According to transition-state theory on RPBE//r2SCAN+rVV10, the reaction Cl* + H* → HCl(g) (recombinative desorption) at neighbouring atoms of two dimers in one row (Ge-Cl and Ge-H) on otherwise clean Si(001)-2×1 (2.36 nm² cell) (remark: r2SCAN+rVV10 missed its lab check on barriers; a state with two lone dangling bonds may have a lower, spin-polarized form; the products lie above the transition state) has a decadic logarithm of the kinetic constant for passing over the barrier, k in s⁻¹, at 400 °C of 5.4, a decadic logarithm of the kinetic constant for passing over the barrier, k in s⁻¹, at 600 °C of 7.1, a decadic logarithm of the kinetic constant for passing over the barrier, k in s⁻¹, at 800 °C of 8.2 and a decadic logarithm of the kinetic constant for passing over the barrier, k in s⁻¹, at 1000 °C of 9.0.

According to transition-state theory on RPBE//r2SCAN+rVV10, the reaction O-H* + Cu(dmap)2 → O-Cu(dmap)* + Hdmap (first ligand exchange; dmap = 1-dimethylamino-2-propoxo) on alpha-cristobalite SiO2 (101) surface, single silanol coverage 4.9 /nm² (1.63 nm² slab cell) (remark: r2SCAN+rVV10 missed its lab check on barriers; the products lie above the transition state) has a log10 of the surface reaction rate constant in s⁻¹, starting from the adsorbed state, at 100 °C of 10.6.

According to transition-state theory on HSE06-D3(BJ)//r2SCAN+rVV10, the reaction Si4H10(g) → Si2H5* + Si2H5* (dissociative adsorption) at the two atoms of one dimer (bare Si and bare Si) on otherwise H-covered Si(001)-2×1 (2.36 nm² cell) (remark: r2SCAN+rVV10 missed its lab check on barriers; a lower path may exist) has a log10 of the surface reaction rate constant in s⁻¹, starting from the adsorbed state, at 800 °C of 8.7 and a log10 of the surface reaction rate constant in s⁻¹, starting from the adsorbed state, at 1000 °C of 9.5.

At the transition-state theory on RPBE//r2SCAN+rVV10 level, the etch step *W + *Cl → WCl(g) (the W is an adatom, and takes Cl from the terrace) on (110) surface of tungsten carrying 0.9 Cl per nm² on the terrace (lateral cell area of 1.13 nm²) (remark: not checked against measurements; a higher saddle may lie on the way; the products lie above the transition state) shows a decimal logarithm of the rate constant for surmounting the barrier (s⁻¹) at T = 25 °C of 5.0, a decimal logarithm of the rate constant for surmounting the barrier (s⁻¹) at T = 250 °C of 8.5 and a decimal logarithm of the rate constant for surmounting the barrier (s⁻¹) at T = 600 °C of 10.4.

According to transition-state theory on RPBE//r2SCAN+rVV10, the etch step (*N)2SnF2 + HCl(g) → (*N)SnClF2 + *NH (HCl breaking the Sn-N back bond; once the site has reacted with 1 HF; Sn in place of the reacting Si atom; the site also has a dative bond to *NH2) on β-Si3N4(0001) with 6.0 NH2 and 6.0 NH per nm² (1.50 nm² cell) (remark: r2SCAN+rVV10 missed its lab check on barriers; a higher saddle may lie on the way; a lower adsorbed state, with the proton already passed, may exist; a proton is already shared or passed in the adsorbed state) has a log10 k (k in s⁻¹, reaction from the adsorbed state, 25 °C) of -45.3, a log10 k (k in s⁻¹, reaction from the adsorbed state, 250 °C) of -20.4 and a log10 k (k in s⁻¹, reaction from the adsorbed state, 600 °C) of -7.2.

According to transition-state theory on RPBE//r2SCAN+rVV10, the etch step *OH + *OH → *O + H2O(g) (H2O forming from OH and a neighbouring OH; once the site has reacted with 2 HCl) on adsorbate-free α-Al2O3(0001) (lateral cell area of 1.37 nm²) (remark: not checked against measurements; the initial surface may have a lower form; the products lie above the transition state) has a decimal logarithm of the rate constant for surmounting the barrier (s⁻¹) at T = 25 °C of -5.3, a decimal logarithm of the rate constant for surmounting the barrier (s⁻¹) at T = 250 °C of 2.9 and a decimal logarithm of the rate constant for surmounting the barrier (s⁻¹) at T = 600 °C of 7.2.

According to transition-state theory on RPBE//r2SCAN+rVV10, the reaction In (second layer) + Ge (top layer) → In (top layer) + Ge (second layer) (direct exchange between the top two layers; the two bonded atoms swap places directly, with no adatom or vacancy to help) on 2×1-reconstructed clean Ge(001) (2.56 nm² slab cell) (remark: not checked against measurements) has a log10 of the rate constant in s⁻¹ from an intermediate at 300 °C of 9.8, a log10 of the rate constant in s⁻¹ from an intermediate at 400 °C of 10.3 and a log10 of the rate constant in s⁻¹ from an intermediate at 500 °C of 10.7.

According to transition-state theory on HSE06-D3(BJ)//r2SCAN+rVV10, the reaction NH2* → NH* + H* (decomposition of an adsorbed fragment; the group's H moves to a surface N atom that is three or more bonds from its site, and its N atom bonds to a surface Al atom that is two bonds from its site) at two bonded surface atoms (Al-NH2 and N-H) on otherwise clean AlN(11-20) (1.07 nm² cell) (remark: r2SCAN+rVV10 missed its lab check on barriers) has a barrier-crossing rate constant at 1100 °C expressed as log10(k/s⁻¹) of 6.3, a barrier-crossing rate constant at 1350 °C expressed as log10(k/s⁻¹) of 7.3 and a barrier-crossing rate constant at 1600 °C expressed as log10(k/s⁻¹) of 8.0.

According to transition-state theory on rev-vdW-DF2//r2SCAN+rVV10, the reaction SiH4(g) → SiH3* + H* (dissociative adsorption) at the two atoms of one dimer (bare Ge and bare Ge) on clean Si0.75Ge0.25(001)-2×1, strained to the lattice of Si (−1.0%) (2.36 nm² cell) (remark: r2SCAN+rVV10 missed its lab check on barriers; one random arrangement of the alloy) has a log10 of the surface reaction rate constant in s⁻¹, starting from the adsorbed state, at 800 °C of 9.2.

At the transition-state theory on ωB97M-V//r2SCAN+rVV10 level, the reaction SiCl2(g) + H* → SiHCl2* (insertion in a surface bond) at a surface Si atom on Si(001)-(2×1)-H surface, one C atom located just below the surface reaction site (2.36 nm² slab cell) (remark: not checked against measurements) shows a log10 of the surface reaction rate constant in s⁻¹, starting from the adsorbed state, at 800 °C of 9.6 and a log10 of the surface reaction rate constant in s⁻¹, starting from the adsorbed state, at 1000 °C of 10.0.

According to transition-state theory on RPBE//r2SCAN+rVV10, the reaction C(CH3)3* → H* + CH2C(CH3)2(g) (β-hydride elimination; the group's β H atom goes to a surface Ge atom that is two bonds from its site) at the two atoms of one dimer (Ge-C(CH3)3 and Ge-H) on Ge(001)-(2×1), bare except at the reaction site (2.56 nm² slab cell) (remark: not checked against measurements) has a decadic logarithm of the kinetic constant for passing over the barrier, k in s⁻¹, at 300 °C of -2.0, a decadic logarithm of the kinetic constant for passing over the barrier, k in s⁻¹, at 400 °C of 0.3 and a decadic logarithm of the kinetic constant for passing over the barrier, k in s⁻¹, at 500 °C of 2.0.